{"compound": "alpha-cristobalite SiO2 (101) surface, single silanol coverage 4.9 /nm²", "system": "reaction O-WF5* + N2H4 → O-WF4(NHNH2)* + HF (co-reactant's ligand exchange; following O-H* + WF6 → O-WF5* + HF; the grafted W is bonded to one O of the surface), 1.63 nm² cell", "method": "HSE06-D3(BJ)//r²SCAN+rVV10", "remark": "r2SCAN+rVV10 missed its lab check on barriers; a higher saddle may lie on the way; a lower path may exist", "E_a (relative to the adsorbed state) [eV]": 1.40, "transition-state energy relative to the separated reactants [eV]": 0.46, "reverse barrier height with respect to the products in their adsorbed state [eV]": 0.43}